Calculated properties

At the HSE06 level, ZrY2As3(100) (I4/mmm) (8.0 Å thick) shows an electronic DOS in a window of about ±0.2 eV centered on the Fermi energy of 0.269 states/eV per atom. At the HSEsol level, SnTiNb2S4Se4 (C2/m) (remark: doubtful: it includes the strain energy of another functional's geometry) shows a ΔE_mix vs. P-3m1 NbSnS2Se2 and P-3m1 NbTiS2Se2 of 28.05 meV/atom. At the EV93 level, Al2In2AsSb3(11-20) (P3m1) (8.8 Å thick) shows an ionization potential of 4.66 eV. At the r2SCAN level, a neutral Ca-on-La antisite defect (Ca_La) in RuY2LaCa (P4/mmm) (30 atoms/cell) shows an electronic DOS in a window of about ±0.4 eV centered on the Fermi energy of 0.913 states/eV per atom. At the PBEsol level, Cu3LaGe2(10-10) (P6_3/mmc) (7.1 Å thick) shows a work function Φ of 3.53 eV. At the BEEF-vdW level, a La-on-Sr substitution (La_Sr) in Ga2Zn2YSr (C2/m) (1/4 substitution) shows an electronic DOS in a window of about ±0.4 eV centered on the Fermi energy of 0.441 states/eV per atom. At the r2SCAN+rVV10 level, ZrNiGeAs (P4/nmm) shows an electronic DOS in a window of about ±0.4 eV centered on the Fermi energy of 0.627 states/eV per atom. At the r2SCAN level, a (10-10) film of Ba5Ca (about 13 Å thick ({11-20} on the underlying hexagonal axes)) (remark: doubtful: the cells may differ in a second way, such as a distortion that only some of them made, so their differences needn't come from the stated change) shows an electronic DOS in a window of about ±0.2 eV centered on the Fermi energy of 1.492 states/eV per atom. At the r2SCAN+rVV10 level, ZnMg3O4 (P4/nmm) shows a calculated minimum direct band gap of 4.360 eV. At the PET-OMat-S (machine-learned potential) level, Na2K2SeTe (P4mm) shows a volume per atom of 32.8 A^3/atom. At the HSE06 level, a neutral Zr-on-Hf antisite (site 1 of 2) in Hf4Zr3C7 (R-3m) (42-atom cell, from the pure elements) (remark: doubtful: it includes the strain energy of another functional's geometry) shows a ΔEf of 0.09 eV. At the LDA level, a Re-on-Cd substitution (Re_Cd) in chalcopyrite cadmium tin phosphide (I-42d) (1/10 substitution) (remark: doubtful) shows a total magnetization of the cell of 0.004 Bohr magnetons and a maximum local spin moment of 0.001 Bohr magnetons.